Calculated properties

* amorphous InGaZnO4 (a-InGaZnO4), Ga atom (bonded to 5 O at 1.88 to 2.04 Å), defect-free, melt-quenched sample 7: r2SCAN with semicore states (remark: such values missed their lab check; a learned potential made the glass) NQCC C_Q for Ga-71 -16.8 MHz